r2SCAN+SOC predicts that Ca2LaAu2(100) surface in P4/mbm (11.8 Å thick layer) (remark: doubtful) has a density of states within about 0.2 eV of the Fermi level of 0.712 states/eV per atom.